Simulation summary

Calculations on rhombohedral BiAlO3 [R3c] with HSE06 yield a calculated largest energy gap near the Fermi level of 3.907 eV and a calculated E_LUMO − E_HOMO of 3.907 eV.
Calculations on a sheet of InS [R3m] (4 layers) with PBE+D3(BJ) (remark: doubtful: differences from other cells or methods may come from unequal k-meshes, smearings or other settings) yield a cleaving energy of 0.31 J/m2.
With r²SCAN+D3(BJ), we obtain for a trigonal In2AlP2As(11-20) slab [P3m1] (8.3 Å thick layer) a calculated minimum direct energy gap of 1.748 eV.
Calculations on monoclinic WMoSi4 [P21/m] with rSCAN yield an average DOS within approximately ±0.4 eV of the Fermi level of 0.097 states/eV per atom.